First-principles data

NiMnIn2O6 [P21/c], transition: Curie | r²SCAN+U fit to orders | mean-field Curie temperature by the fit to orders 129 K | Curie-Weiss temperature by the fit to orders 121 K | magnon bandwidth by the fit to orders 60 meV | spin-wave stiffness by the fit to orders 51 meV Å²